Simulation summary

- AgAlAuInS2Se2 (space group C2, no. 5): DFT (r2SCAN) (remark: doubtful: the cell and its end members may not have kept one structure) Au2InAlS2Se2–Ag2InAlS2Se2 mixing energy (C2 endmembers as reference) 9.728 meV atom⁻¹